First-principles data

ordered Ga₀.₂₅Al₀.₇₅P (P-43m), substitutional Co impurity at the Al site, ordered alloy / HSE06 hybrid DFT (remark: this method missed its lab check) / lower limit of the stable charge states: -1 e
2H-MoSe₂, Fe at an interstitial site / HSE06 hybrid DFT (remark: a lower state may be missing; a charge may not be stable; this method missed its lab check) / lower limit of the stable charge states: -1 e
Al₇BN₈ (Cm), substitutional Pt impurity at the B site, ordered alloy / DD-RSH-CAM / lower limit of the stable charge states: -3 e
zinc-blende BP (F-43m), K on B's site / r2SCAN with HSE06 band edges (remark: a charge may not be stable) / lower limit of the stable charge states: -2 e
ZrSiO₄ (I4₁/amd), substitutional Ti impurity at the Si site / HSE06 hybrid DFT (remark: this method missed its lab check) / lower limit of the stable charge states: -1 e
tausonite (SrTiO₃), substitutional Co impurity at the Sr site / HSE06 hybrid DFT (remark: this method missed its lab check) / lower limit of the stable charge states: 0.00 e
Al2SbAs (P-4m2), interstitial Mo, an ordered alloy / HSE06 hybrid DFT (remark: a lower state may be missing; a further charge may be stable; this method missed its lab check) / lower limit of the stable charge states: 0.00 e